Computed values

TaWMoMn (F4̄3m, cubic) was studied in DFT-r2SCAN, where its Ta 5d partial density of states at the Fermi level per eV per Ta atom equals 0.20, its W 5d partial density of states at the Fermi level per eV per W atom equals 0.19, its Mo 4d partial density of states at the Fermi level per eV per Mo atom equals 0.27 and its Mn 3d partial density of states at the Fermi level per eV per Mn atom equals 0.30. TaON (C2/m) was studied in DFT-r2SCAN, where its incompressibility equals 240 GPa. Within DFT-r2SCAN, MgFeAs (P4/nmm, tetragonal) is found to have an ε′(633 nm) of 15 and an ε″(633 nm) of 16. Within DFT-r2SCAN, K₂TlLaO₄ (P2/m, monoclinic) is found to have a cell volume per atom of 17.1 Å^3/atom. CsK₂CoO₂ (I4/mmm, tetragonal) was studied in DFT-r2SCAN, where its in-plane (ab) hole effective mass equals 5.9 m_0. Cu3PS4 (Pmn21) was studied in DFT-r2SCAN, where its second-order elastic constant C44 equals 34.0 GPa, its second-order elastic constant C55 equals 35.5 GPa and its second-order elastic constant C66 equals 36.2 GPa. As measured, CoAl4 (γ) has a formation enthalpy of -161 kJ/mol. CoAl4 (Cmmm) was studied in DFT-r2SCAN, where its ΔHf equals -0.23 eV per atom. HfCo₄In (F4̄3m, cubic) was studied in DFT-r2SCAN, where its nearest-neighbour spacing d(Co–Co) equals 2.42 Å, its minimum Hf–Co interatomic distance equals 2.86 Å and its minimum Co–In interatomic distance equals 2.87 Å. Within r2SCAN+rVV10, In₁₁Se₁₆ (P4̄m2, tetragonal) is found to have a shear modulus of 14.7 GPa, a Young's modulus E of 39.8 GPa, a Poisson's ratio σ of 0.36, a mass density of 5.77 g/cm3, a bulk modulus of elasticity of 46.9 GPa and a Ranganathan–Ostoja-Starzewski anisotropy index of 2.6. The 119Sn Mössbauer spectrum of orthorhombic Ti₃Sn was studied in DFT-r2SCAN, where its Sn IS vs. CaSnO₃ or SnO₂ equals 1.50 mm/s, its quadrupole splitting (QS) at the Sn site equals -0.22 mm/s, its principal EFG component Vzz at the Sn site equals 2.34 ×10²¹ V/m² and its electric field gradient asymmetry η at the tin nucleus equals 0.97. La₃CoAl₃Ge₂ (P6̄2m, hexagonal) was studied in DFT-r2SCAN, where its density of states at the Fermi energy equals 0.30 per eV per atom. Within r2SCAN+SOC, Ca2PbHfO6 (P21/c) is found to have a spin splitting ΔEVB of 0.00 meV, a k-linear spin-splitting coefficient of the valence band of 0.00 eV Å, a spin-splitting energy ΔE (CB) of 0.00 meV and a CB spin-splitting coefficient α of 0.00 eV Å.